When ScInSe$_3$ (Cmc2$_1$, orthorhombic) is calculated with r2SCAN+rVV10, the ρ is 5.16 g/cm3, the energy relative to the most stable decomposition products is 62 meV atom⁻¹ and the atomisation energy per atom is 4.26 eV per atom.

We ran r2SCAN+rVV10 on NaGa2Sn2 (I4/mmm) and found that its ρ is 5.13 g/cm3, its energy relative to the most stable decomposition products is 106 meV atom⁻¹, its atomisation energy per atom is 2.89 eV per atom and its density of states at the Fermi level is 0.23 per eV per atom.

We ran r2SCAN meta-GGA on Zr3C2S (P63/mmc) and found that its ρ is 6.19 g/cm3, its energy relative to the most stable decomposition products is -8 meV atom⁻¹, its atomisation energy per atom is 7.24 eV per atom and its density of states at the Fermi level is 0.18 per eV per atom.

We ran r2SCAN+rVV10 on AgIn$_2$PSe$_2$ (I$\bar{4}$m2, tetragonal) and found that its ρ is 5.42 g/cm3, its energy relative to the most stable decomposition products is 16 meV atom⁻¹ and its atomisation energy per atom is 3.34 eV per atom.

When Zr3Ru (P4/mmm) is calculated with r2SCAN meta-GGA, the ρ is 7.73 g/cm3, the energy relative to the most stable decomposition products is 43 meV atom⁻¹, the atomisation energy per atom is 6.16 eV per atom and the density of states at the Fermi level is 0.87 per eV per atom.

When MgCd2O3 (Cmcm) is calculated with r2SCAN meta-GGA, the ρ is 5.92 g/cm3, the energy relative to the most stable decomposition products is 93 meV atom⁻¹ and the atomisation energy per atom is 3.79 eV per atom.

We ran r2SCAN meta-GGA on GaAlSeS$_2$ (Cc, monoclinic) and found that its ρ is 3.46 g/cm3 and its atomisation energy per atom is 3.91 eV per atom.

When Th$_3$C$_2$O (Immm, orthorhombic) is calculated with r2SCAN+rVV10, the ρ is 11.16 g/cm3, the energy relative to the most stable decomposition products is 4 meV atom⁻¹, the atomisation energy per atom is 7.59 eV per atom and the density of states at the Fermi level is 0.40 per eV per atom.

We ran r2SCAN+rVV10 on Cd$_2$TeS (R3m, rhombohedral) and found that its ρ is 5.40 g/cm3, its energy relative to the most stable decomposition products is 52 meV atom⁻¹ and its atomisation energy per atom is 2.66 eV per atom.

We ran r2SCAN+rVV10 on BiPdSe (P2$_1$3, cubic) and found that its ρ is 9.67 g/cm3, its energy relative to the most stable decomposition products is -31 meV atom⁻¹, its atomisation energy per atom is 3.63 eV per atom and its density of states at the Fermi level is 0.39 per eV per atom. Experiment gives it a density of 9.86 g/cm³ (padmaite, calculated from X-ray cell).

When ζ-Nb$_2$O$_5$ (nonmagnetic calculation) is calculated with r2SCAN meta-GGA, the ρ is 5.22 g/cm3 and the atomisation energy per atom is 6.76 eV per atom. Experimentally, Nb2O5 (B, C2/c) has a density of 5.29 g/cm³ (X-ray). Experimentally, Nb2O5 (phase not stated) has a cohesive energy of 6.85 eV per atom (atomization enthalpy at 298 K, from measured heats, thermochemical cycle).

When Ca$_2$Ga (C2/m, monoclinic) is calculated with optB86b-vdW, the ρ is 2.62 g/cm3, the energy relative to the most stable decomposition products is 52 meV atom⁻¹ and the density of states at the Fermi level is 0.76 per eV per atom.

When Y$_4$NiAu$_3$ (Amm2, orthorhombic) is calculated with r2SCAN meta-GGA, the ρ is 9.11 g/cm3, the energy relative to the most stable decomposition products is 10 meV atom⁻¹, the atomisation energy per atom is 4.73 eV per atom and the density of states at the Fermi level is 0.68 per eV per atom.

When LaTh (P4/mmm) is calculated with r2SCAN+rVV10, the ρ is 9.41 g/cm3, the energy relative to the most stable decomposition products is 63 meV atom⁻¹, the atomisation energy per atom is 5.23 eV per atom and the density of states at the Fermi level is 1.57 per eV per atom.

When Li2SiSrTe4 (I-42m, #121) is calculated with r2SCAN meta-GGA, the ρ is 4.38 g/cm3, the energy relative to the most stable decomposition products is -3 meV atom⁻¹ and the atomisation energy per atom is 3.34 eV per atom.

When BN (Fmm2, orthorhombic) is calculated with r2SCAN+rVV10, the ρ is 2.31 g/cm3, the energy relative to the most stable decomposition products is -1227 meV atom⁻¹ and the atomisation energy per atom is 6.96 eV per atom. In the lab, BN (cubic, zincblende, F-43m) shows a density of 3.48 g/cm³ (theoretical density). In the lab, BN (phase not stated) shows a cohesive energy of 1286.9 kJ/mol (atomization enthalpy at 298 K).

When Zr6FeGa2 (P-62m) is calculated with DFT (PBEsol), the ρ is 7.17 g/cm3, the energy relative to the most stable decomposition products is -13 meV atom⁻¹ and the density of states at the Fermi level is 1.06 per eV per atom.

We ran r2SCAN meta-GGA on Sr3ReN4 (Fmm2) and found that its ρ is 6.10 g/cm3, its energy relative to the most stable decomposition products is 144 meV atom⁻¹, its atomisation energy per atom is 4.81 eV per atom and its density of states at the Fermi level is 0.41 per eV per atom.

When CoGa$_4$Al (I4/mcm, tetragonal) is calculated with r2SCAN meta-GGA, the ρ is 6.58 g/cm3, the energy relative to the most stable decomposition products is 36 meV atom⁻¹, the atomisation energy per atom is 3.42 eV per atom and the density of states at the Fermi level is 0.38 per eV per atom.

We ran optB86b-vdW on ZrGeTe$_4$ (Cmc2$_1$, orthorhombic) and found that its ρ is 6.32 g/cm3 and its energy relative to the most stable decomposition products is -7 meV atom⁻¹.

We ran r2SCAN meta-GGA on Mn7Si3O14 (P21) and found that its ρ is 4.25 g/cm3, its energy relative to the most stable decomposition products is 54 meV atom⁻¹ and its atomisation energy per atom is 5.52 eV per atom.

When SmOF (R-3m) is calculated with r2SCAN meta-GGA, the ρ is 7.23 g/cm3 and the energy relative to the most stable decomposition products is -50 meV atom⁻¹. Experimentally, SmOF (phase not stated) has a density of 7.17 g/cm³.

When Cu$_9$S$_5$ (R$\bar{3}$m, rhombohedral) is calculated with r2SCAN meta-GGA, the ρ is 5.90 g/cm3, the energy relative to the most stable decomposition products is 70 meV atom⁻¹, the atomisation energy per atom is 3.73 eV per atom and the density of states at the Fermi level is 0.33 per eV per atom. When Cu9S5 (digenite) is measured, the density is 5.6 g/cm³.

We ran r2SCAN meta-GGA on InGaSnO$_5$ (P2/m, monoclinic) and found that its ρ is 6.20 g/cm3, its energy relative to the most stable decomposition products is 15 meV atom⁻¹ and its atomisation energy per atom is 4.76 eV per atom.

We ran r2SCAN meta-GGA on TiW$_7$ (P4/mmm, tetragonal) and found that its ρ is 17.50 g/cm3, its energy relative to the most stable decomposition products is 0 meV atom⁻¹, its atomisation energy per atom is 7.62 eV per atom and its density of states at the Fermi level is 0.35 per eV per atom.

When Ta$_4$SnC$_2$ (Cmcm, orthorhombic) is calculated with r2SCAN meta-GGA, the ρ is 13.98 g/cm3, the energy relative to the most stable decomposition products is 268 meV atom⁻¹, the atomisation energy per atom is 7.52 eV per atom and the density of states at the Fermi level is 0.38 per eV per atom.

When Cu$_3$VSe$_2$S$_2$ (Cmm2, orthorhombic) is calculated with r2SCAN meta-GGA, the ρ is 4.69 g/cm3, the energy relative to the most stable decomposition products is -1 meV atom⁻¹ and the atomisation energy per atom is 4.06 eV per atom.

When Au$_2$InGa$_2$ (P6$_3$/mmc, hexagonal) is calculated with r2SCAN meta-GGA, the ρ is 10.67 g/cm3, the energy relative to the most stable decomposition products is -18 meV atom⁻¹, the atomisation energy per atom is 3.23 eV per atom and the density of states at the Fermi level is 0.32 per eV per atom.

When MgAu$_2$ (I4/mmm, tetragonal) is calculated with r2SCAN+rVV10, the ρ is 13.39 g/cm3, the energy relative to the most stable decomposition products is 12 meV atom⁻¹, the atomisation energy per atom is 3.59 eV per atom and the density of states at the Fermi level is 0.29 per eV per atom.

We ran r2SCAN+U on CuMo2O7 (P2/c) and found that its ρ is 4.00 g/cm3 and its energy relative to the most stable decomposition products is 58 meV atom⁻¹.

We ran r2SCAN meta-GGA on Pd$_3$Pb$_2$P (P4$_1$32, cubic) and found that its ρ is 11.37 g/cm3, its energy relative to the most stable decomposition products is 122 meV atom⁻¹, its atomisation energy per atom is 3.80 eV per atom and its density of states at the Fermi level is 0.32 per eV per atom.

When LaCu2Sb2 (P4/nmm) is calculated with r2SCAN meta-GGA, the ρ is 7.71 g/cm3, the energy relative to the most stable decomposition products is 91 meV atom⁻¹, the atomisation energy per atom is 3.94 eV per atom and the density of states at the Fermi level is 0.27 per eV per atom.